First-principles data

gray Se, neutral lattice vacancy (Va(Se)), pure-element reservoirs, 27-atom supercell | PBE+D3 (remark: doubtful: it includes the strain energy of another functional's geometry) | formation enthalpy: 1.26 eV